When YRu2 (space group P63/mmc) is calculated with r2SCAN, the unsigned degree of spin polarisation at EF is 11 %.
When Sc₂Co (space group I4/mcm, tetragonal) is calculated with r2SCAN, the unsigned degree of spin polarisation at EF is 0.0 %.